DFT results

crystal  space group  functional  result
Ti2NbAl  Cmcm  r2SCAN meta-GGA  product of resistivity and electron mean free path along the least favourable axis 22.0 ×10⁻¹⁶ Ω m²
Ge3Se4  C2/m  r2SCAN meta-GGA  product of resistivity and electron mean free path along the least favourable axis 28.3 ×10⁻¹⁶ Ω m²
Hf2Mn7  C2/m  r2SCAN meta-GGA  product of resistivity and electron mean free path along the least favourable axis 40.6 ×10⁻¹⁶ Ω m²; current spin polarization 30 %
La4AsSe3  I4/mmm  r²SCAN+rVV10  product of resistivity and electron mean free path along the least favourable axis 18.2 ×10⁻¹⁶ Ω m²
La2Pd4CuAs3  P-4m2  r2SCAN meta-GGA  product of resistivity and electron mean free path along the least favourable axis 62.5 ×10⁻¹⁶ Ω m²
Ta2Co3Zn2  R-3m  r2SCAN meta-GGA  product of resistivity and electron mean free path along the least favourable axis 33.3 ×10⁻¹⁶ Ω m²
Y2PdTe  Cmcm  r²SCAN+rVV10  product of resistivity and electron mean free path along the least favourable axis 56.6 ×10⁻¹⁶ Ω m²
YNiZnGe2  I-4m2  r2SCAN meta-GGA  product of resistivity and electron mean free path along the least favourable axis 24.4 ×10⁻¹⁶ Ω m²
Ti2TaCo3  P4/mmm  r2SCAN meta-GGA  product of resistivity and electron mean free path along the least favourable axis 14.5 ×10⁻¹⁶ Ω m²; current spin polarization 38 %
BiCr2GeO8  Cmmm  r²SCAN+U  product of resistivity and electron mean free path along the least favourable axis 137 ×10⁻¹⁶ Ω m²; current spin polarization 100 %
CrIrAl5  P4/mmm  r2SCAN meta-GGA  product of resistivity and electron mean free path along the least favourable axis 22.3 ×10⁻¹⁶ Ω m²; current spin polarization 11 %
LiThAlSi2  I-4m2  r2SCAN meta-GGA  product of resistivity and electron mean free path along the least favourable axis 25.1 ×10⁻¹⁶ Ω m²
HfTaN2  Pbcm  r2SCAN meta-GGA  product of resistivity and electron mean free path along the least favourable axis 62.4 ×10⁻¹⁶ Ω m²
BaEuAu2  Pmn21  r2SCAN meta-GGA  product of resistivity and electron mean free path along the least favourable axis 44.8 ×10⁻¹⁶ Ω m²
ScHfTi  P-6m2  r2SCAN meta-GGA  product of resistivity and electron mean free path along the least favourable axis 18.5 ×10⁻¹⁶ Ω m²; current spin polarization -46 %
BaSn3As3  R-3  r²SCAN+rVV10  product of resistivity and electron mean free path along the least favourable axis 486 ×10⁻¹⁶ Ω m²